Calculated properties

[HSE06] Cd4MnS4Se (I-4), (100) face, 4.6 Å slab: surface energy σ = 0.62 J/m^2
[HSE06] FeCo4 (P-3m1), (10-10) face, 8.5 Å slab: work function φ = 4.58 eV
[PBEsol] BaRh4SO7 (Cm), close pair (remark: doubtful: the cells may differ in a second way, such as a distortion that only some of them made, so their differences needn't come from the stated change): defect pairing energy (negative when pairing is favourable) = 0.029 eV
[MS1] MgMoN2 (P63/mmc), (11-20) face, 7.2 Å slab: ionization potential (IP) = 3.54 eV
[LDA] Ag4Al3 (R-3m), (11-20) face, 4.3 Å slab: surface energy σ = 1.40 J/m^2
[PBEsol+D3(BJ)] ordered Cs0.4Li0.6Br (C2/m), (010) face, 8.7 Å slab (remark: doubtful: it includes the strain energy of another functional's geometry): surface energy σ = 0.28 J/m^2
[HSE06] GeSe2 (I-42d), iodine incorporated on the selenium sublattice (I_Se), substitution level 1/32: substitutional energy = 1.30 eV
[PBEsol] Ba3NiO4 (R-3c), silicon incorporated on the oxygen sublattice (Si_O) (next to 1 Ni), doped with 6.25% silicon: total spin magnetic moment of the cell = 7.999 μ_B, max. atomic spin moment ms = 1.253 μ_B